1. amorphous SiO$_2$ with 4.1 × 10¹⁴ F atoms/cm², inhibitor layer of aniline (bound by aniline + F* → C6H6N* + HF), in-plane cell area 1.45 nm²: ωB97M-V//r²SCAN+rVV10 (remark: r2SCAN+rVV10 missed its lab check on layers' densities and losses; one patch of a glass that a learned potential made; the full layer is unfavourable at 200 °C and 100 Pa; the slab has a lower form; this layer may not form) reaction energy per newly adsorbed molecule as the surface density rises from 2.8 to 3.4 molecules/nm² 0.36 eV, reaction energy per newly adsorbed molecule as the surface density rises from 3.4 to 4.1 molecules/nm² 0.91 eV
2. bare (110) face of tungsten, inhibitor layer of octylphosphonic acid (bound by OctPO3H2 → PC8H18O3* + ½ H2), in-plane cell area 1.48 nm²: rev-vdW-DF2//r²SCAN+rVV10 (remark: r2SCAN+rVV10 missed its lab check on layers' densities and losses) reaction energy per newly adsorbed molecule as the surface density rises from 0 to 0.7 molecules/nm² -2.99 eV, reaction energy per newly adsorbed molecule as the surface density rises from 0.7 to 1.3 molecules/nm² -3.19 eV, reaction energy per newly adsorbed molecule as the surface density rises from 1.3 to 2 molecules/nm² -2.79 eV, reaction energy per newly adsorbed molecule as the surface density rises from 2 to 2.7 molecules/nm² -2.58 eV, reaction energy per newly adsorbed molecule as the surface density rises from 2.7 to 3.4 molecules/nm² -3.38 eV, reaction energy per newly adsorbed molecule as the surface density rises from 3.4 to 4 molecules/nm² -4.01 eV
3. Mo(110) (clean surface), ordered monolayer of the carboxylic acid C19H38O2 (R-COOH → RCOO* + ½ H2, R = octadecyl): r²SCAN+rVV10 on rev-vdW-DF2 geometries (remark: not checked against measurements; a small difference, which magnifies errors; at one density or more, a carboxylate has bent over, and binds through its carbon too) incremental reaction energy per added molecule (3.58 → 4.09 nm⁻², negative if exothermic) -3.1 eV, incremental reaction energy per added molecule (4.09 → 4.77 nm⁻², negative if exothermic) -3.1 eV
4. Cu(100) (clean surface), ordered monolayer of the carboxylic acid C9H18O2 (R-COOH → RCOO* + ½ H2, R = octyl): BEEF-vdW on rev-vdW-DF2 geometries (remark: not checked against measurements; a small difference, which magnifies errors) incremental reaction energy per added molecule (3.94 → 4.51 nm⁻², negative if exothermic) -1.9 eV, incremental reaction energy per added molecule (4.51 → 5.26 nm⁻², negative if exothermic) -0.5 eV
5. clean monoclinic HfO$_2$(-111), ordered monolayer of the phosphonic acid C8H19O3P (R-PO(OH)2 → RPO3H* + H*, R = octyl, H* on a surface anion): rev-vdW-DF2 (remark: not checked against measurements; a small difference, which magnifies errors; at one density or more, a proton has passed between the heads, so the equation gives their average form; at one density or more, protons moved, so the layer isn't quite the equation's product) incremental reaction energy per added molecule (2.29 → 4.58 nm⁻², negative if exothermic) -2.3 eV